Calculated properties

## Ir4Cd3Si (space group I4/mmm)
PET-MAD-S 1.6 (machine-learned potential) results
bulk modulus: 181 GPa